Simulation summary

[PBEsol] Al3PtIr2 in P4/mmm, #123: elastic constant C33 = 274.7 GPa, elastic constant C44 = 107.0 GPa, Poisson's ratio (Hill) = 0.309, longitudinal wave velocity of the polycrystalline aggregate = 5.211 km s⁻¹, shear sound speed (polycrystalline) = 2.737 km s⁻¹, Debye temperature (elastic) = 380.4 K
[LDA] SnW2S4Se2, neutral tin antisite on the selenium site (8-fold site) in a sheet, supercell of 27 atoms (remark: doubtful): ionisation energy = 5.40 eV
[r2SCAN] MoVNbSi2 in Cmmm, #65: mean nearest-neighbour (NN) distance of vanadium for a coordination number of 6 = 2.521 Å
[SOGGA] Al6OsReU4 in P-3m1, #164, (10-10) face, 13.6 Å thick layer: work function φ = 3.70 eV
[SOGGA] Sn4Au, (010) surface slab, with a thickness of about 12 Å (remark: doubtful): electronic DOS in a window of about ±0.2 eV centered on the Fermi energy = 0.513 states/eV per atom
[LDA] MoW4Ta2 in R-3m, #166, rhenium on the tungsten site (next to 3 Mo, 4 Ta and 7 W), 1 out of 16 (remark: doubtful: it includes the strain energy of another functional's geometry): ΔE_sub = -0.31 eV
[WC] Li8N2Te in I4_1md, #109, bromine on the tellurium site, 1 out of 4 (remark: doubtful: the moment doesn't fit the electron count, so bands are partly filled on this k-mesh): net μ_spin per cell = 0.878 μ_B, highest spin moment of any atom = 0.115 μ_B
[r2SCAN] SnGeTe2 in C2, #5, neutral tin vacancy (site 3 of 3), 36-atom supercell, referenced to the pure elements (remark: doubtful): E_f = 0.56 eV